First-principles data

At the r2SCAN meta-GGA level, Sr2FeRuO6 in Fm-3m shows a net moment per magnetic atom from an unconstrained noncollinear calculation of 0.00 μB.
According to r2SCAN+U, CaCu3HfTc3O12 in P21/m has a net moment per magnetic atom from an unconstrained noncollinear calculation of 0.33 μB.
According to r2SCAN+U, CsSrFe3O6 in P21 has a net moment per magnetic atom from an unconstrained noncollinear calculation of 0.00 μB.
At the r2SCAN+U level, TlWO3 in I41/a shows a net moment per magnetic atom from an unconstrained noncollinear calculation of 0.87 μB.
At the r2SCAN meta-GGA level, BaIrO5 in P-1 shows a net moment per magnetic atom from an unconstrained noncollinear calculation of 0.00 μB.
At the r2SCAN+U+rVV10 level, FeI in F-43m shows a net moment per magnetic atom from an unconstrained noncollinear calculation of 0.00 μB.
According to r2SCAN+U, MnO in Pm-3n has a net moment per magnetic atom from an unconstrained noncollinear calculation of 0.00 μB.
According to r2SCAN+rVV10, Ag2FeSbC2O4F12 in Cm has a net moment per magnetic atom from an unconstrained noncollinear calculation of 5.00 μB.
According to r2SCAN+rVV10, Fe3PS6 in Cm has a net moment per magnetic atom from an unconstrained noncollinear calculation of 0.00 μB.
According to r2SCAN+U+rVV10, La2Cu3O6 in Cmm2 has a net moment per magnetic atom from an unconstrained noncollinear calculation of 0.00 μB.
According to r2SCAN+U, Sr6LaCuAl4Os4O24 in P1 has a net moment per magnetic atom from an unconstrained noncollinear calculation of 0.00 μB.
At the r2SCAN meta-GGA level, Nb2V4O9 in P3c1 shows a net moment per magnetic atom from an unconstrained noncollinear calculation of 0.00 μB.
According to r2SCAN+U, Mo3TcO11 in Cm has a net moment per magnetic atom from an unconstrained noncollinear calculation of 0.00 μB.
According to r2SCAN+U, CuFeRh2O5 in P-6m2 has a net moment per magnetic atom from an unconstrained noncollinear calculation of 0.00 μB.
According to r2SCAN+U, Ba2MnO4 in I4/mmm has a net moment per magnetic atom from an unconstrained noncollinear calculation of 0.00 μB.
According to r2SCAN+U, Mn2Sc2SiF6 in Fd-3m has a net moment per magnetic atom from an unconstrained noncollinear calculation of 5.00 μB.
At the r2SCAN+rVV10 level, CsTl2Fe3O6 in P321 shows a net moment per magnetic atom from an unconstrained noncollinear calculation of 0.00 μB.
According to r2SCAN meta-GGA, Ba(O2)3 in C2/c has a net moment per magnetic atom from an unconstrained noncollinear calculation of 0.67 μB.
According to r2SCAN+U, Ti5ReO12 in P2/c has a net moment per magnetic atom from an unconstrained noncollinear calculation of 0.00 μB.
According to r2SCAN meta-GGA, Ca3IrO6 in R-3 has a net moment per magnetic atom from an unconstrained noncollinear calculation of 0.00 μB.
According to r2SCAN+U, MnOs2O6 in Pbcn has a net moment per magnetic atom from an unconstrained noncollinear calculation of 0.00 μB.
According to r2SCAN meta-GGA, Bi2Tc2O7 in Ima2 has a net moment per magnetic atom from an unconstrained noncollinear calculation of 0.00 μB.
At the r2SCAN meta-GGA level, Sr3CaAl2Ru2O12 in P42/nnm shows a net moment per magnetic atom from an unconstrained noncollinear calculation of 0.00 μB.